- ZrTiTa2Ir4Si4 (Pm), -2% biaxial strain parallel to (001): GGA-PBE lattice parameter a 6.294 Å, b-axis length 3.791 Å, c-axis lattice parameter 7.457 Å, ρ_calc 12.90 g/cc, average nearest-neighbor distance 2.497 Å, smallest first-neighbour distance of titanium 2.649 Å
- Sr2HfTiO6 (P4/mmm): r²SCAN lattice parameter a 4.032 Å, c-axis lattice parameter 7.994 Å, ρ_calc 6.358 g/cc, average nearest-neighbor distance 2.136 Å
- hexagonal MoP: GGA-PBEsol lattice parameter a 3.209 Å, c-axis lattice parameter 3.172 Å, ρ_calc 7.450 g/cc, average nearest-neighbor distance 2.439 Å, smallest first-neighbour distance of molybdenum 2.439 Å, longest center-to-vertex distance in the Mo coordination polyhedron 2.439 Å; vs lab value: a = 3.23, c = 3.2 Å (WC type), density 7.34 g/cm³ (hexagonal, 298 K)
- Sb2Ge3O9, two-dimensional crystal, +0.5% in-plane uniaxial strain perpendicular to the shortest lattice vector: r²SCAN lattice parameter a 7.277 Å, b-axis length 7.256 Å, average nearest-neighbor distance 1.775 Å, thickness between the outermost atoms 4.803 Å, smallest first-neighbour distance of oxygen 1.744 Å, longest center-to-vertex distance in the O coordination polyhedron 1.946 Å
- LuScTa2O8 (P2), uniaxially strained by -3% along [001]: GGA-PBEsol lattice parameter a 4.954 Å, b-axis length 5.707 Å, c-axis lattice parameter 4.992 Å, ρ_calc 8.355 g/cc, average nearest-neighbor distance 1.954 Å, smallest first-neighbour distance of oxygen 1.891 Å
- La2Cu9Mn3P7 (Pm): GGA-PBE lattice parameter a 9.586 Å, b-axis length 3.893 Å, c-axis lattice parameter 9.595 Å, interaxial angle β in the conventional cell 119.9 degrees
- NaFeO2 (C2/m): GGA-PBEsol lattice parameter a 5.328 Å, c-axis lattice parameter 5.588 Å, ρ_calc 4.426 g/cc, interaxial angle β in the conventional cell 108.9 degrees, smallest first-neighbour distance of sodium 2.353 Å, longest center-to-vertex distance in the Na coordination polyhedron 2.371 Å; vs lab value: NaFeO2 (phase not stated): density 4.05 g/cm³
- AgTe3 (Im-3m), -0.75% uniaxial strain along [111]: GGA-PBE lattice parameter a 6.142 Å, ρ_calc 7.032 g/cc, average nearest-neighbor distance 3.071 Å, smallest first-neighbour distance of silver 3.071 Å, longest center-to-vertex distance in the Ag coordination polyhedron 3.071 Å, strain averaged over the two transverse directions 0.291 %
- MgHgI4 (P-4m2), -0.75% biaxial strain in the (001) plane: PBE+D3(BJ) lattice parameter a 4.322 Å, c-axis lattice parameter 12.73 Å, ρ_calc 5.115 g/cc, average nearest-neighbor distance 2.786 Å, smallest first-neighbour distance of iodine 2.742 Å, longest center-to-vertex distance in the I coordination polyhedron 2.830 Å
- Ti12In2TlSn (P-6m2), +2.25% uniaxial strain along [0001]: GGA-PBEsol lattice parameter a 5.808 Å, c-axis lattice parameter 9.678 Å, ρ_calc 6.621 g/cc, average nearest-neighbor distance 2.884 Å, smallest first-neighbour distance of tin 2.904 Å, longest center-to-vertex distance in the Sn coordination polyhedron 2.934 Å
- GeSiO4 (Pmn21), +1.6% biaxial strain parallel to (001): GGA-PBEsol lattice parameter a 2.827 Å, b-axis length 8.795 Å, c-axis lattice parameter 4.237 Å, ρ_calc 5.193 g/cc, average nearest-neighbor distance 1.823 Å, smallest first-neighbour distance of germanium 1.861 Å
- Fe3Co2Ni (Cmmm), +2% biaxial strain in the (001) plane: GGA-PBE lattice parameter a 3.978 Å, b-axis length 11.95 Å, c-axis lattice parameter 2.910 Å, ρ_calc 8.265 g/cc, average nearest-neighbor distance 2.457 Å, smallest first-neighbour distance of iron 2.449 Å